Cr3W4CN6 (space group P3m1, trigonal), substitutional vanadium impurity at the tungsten site (site 3 of 4), 8.33% V-doped
functional: DFT-HSE06
average DOS within approximately ±0.4 eV of the Fermi level: 0.262 states/eV per atom
spin polarization around the Fermi energy: 11.83 %
largest local magnetic moment (spin contribution): 2.810 μ_B